Computed values

1. Cs2O4S (space group P-3m1, #164): PBE heat of formation -1.8 eV per atom [experiment: Cs2O4S (Pnma): formation enthalpy -339.38 kcal/mol, or -2.1024 eV/atom (298 K)]
2. iron technetium oxide FeTcO4 (space group C2/m, #12): r2SCAN+U heat of formation -1.7 eV per atom
3. BiCuTeBr2 (space group P-3m1): HSEsol heat of formation -0.5 eV per atom
4. titanium manganese gallium nitride TiMn2GaN (space group P4/mmm, #123): r2SCAN heat of formation -0.7 eV per atom
5. potassium hafnium iodide K2HfI6 (space group P-3m1, #164): r2SCAN heat of formation -1.3 eV per atom
6. CuFHO (space group P2_12_12_1, #19): r2SCAN+rVV10 heat of formation -1.3 eV per atom
7. bismuth iron oxide BiFeO3 (space group P31c, #159): r2SCAN+U heat of formation -1.5 eV per atom
8. zirconium titanium sulfide ZrTi2S6 (space group P-31m, #162): optB86b-vdW heat of formation -1.5 eV per atom
9. CrO5Se (space group C2/c, #15): r2SCAN+rVV10 heat of formation -1.3 eV per atom
10. F5NaO2V2 (space group I4/mmm, #139): r2SCAN+rVV10 heat of formation -3.0 eV per atom
11. lithium tantalum niobium oxide Li6TaNbO8 (space group P2, #3): r2SCAN heat of formation -2.7 eV per atom
12. β-AlCaF5: r2SCAN heat of formation -4.0 eV per atom
13. sodium calcium chloride Na2CaCl4 (space group Imma, #74): r2SCAN heat of formation -2.4 eV per atom
14. AsFe2S3 (space group P2_1, #4): r2SCAN heat of formation -0.3 eV per atom
15. zinc molybdenum oxide Zn2MoO4 (space group Imm2, #44): r2SCAN+D4 heat of formation -1.8 eV per atom
16. Sr3Nb2V2O12 (space group Amm2): r2SCAN+U heat of formation -3.1 eV per atom
17. BaTl intermetallic (space group Pm-3m, #221): r2SCAN heat of formation -0.5 eV per atom
18. K2NaVOF5 (space group I4mm): r2SCAN heat of formation -3.1 eV per atom
19. IRuSi (space group P4/nmm, #129): optB86b-vdW heat of formation 0.0 eV per atom
20. rubidium bismuth hafnium oxide RbBiHf2O6 (space group Pmc2_1, #26): r2SCAN heat of formation -2.9 eV per atom
21. beta-ITe (space group C2/m, #12): r2SCAN+D4 heat of formation -0.1 eV per atom [experiment: ITe (α, P-1): formation enthalpy -7.95 kJ/mol (298.15 K, vapour pressure)]
22. BaPb intermetallic (space group Cmcm, #63): r2SCAN heat of formation -0.8 eV per atom [experiment: formation enthalpy -150 kJ/mol]
23. potassium chromium cobalt phosphide KCrCoP2 (space group I-4m2, #119): r2SCAN heat of formation -0.5 eV per atom
24. B8I6S3Se12 (space group P2_1/m, #11): r2SCAN+rVV10 heat of formation -0.1 eV per atom
25. lithium aluminum boride LiAl2B2 (space group R-3m, #166): r2SCAN heat of formation -0.1 eV per atom
26. vanadium oxide VO (space group P3m1, #156): r2SCAN+U heat of formation -2.1 eV per atom [experiment: VO (face-centred cubic, Fm-3m): formation enthalpy -431.8 kJ/mol (298 K)]
27. ReF4 (space group C2/m): r2SCAN heat of formation -2.2 eV per atom
28. AsLiO3 (space group Fddd, #70): r2SCAN heat of formation -1.7 eV per atom
29. Ta2O3F4 (space group P21/m): r2SCAN+rVV10 heat of formation -3.3 eV per atom
30. BaFeNiAs2 (space group I-4m2): PBE heat of formation -0.6 eV per atom
31. HfZr2B6 (space group P6/mmm): r2SCAN heat of formation -1.1 eV per atom
32. ScRuRhAl (space group F-43m): PBE heat of formation -0.8 eV per atom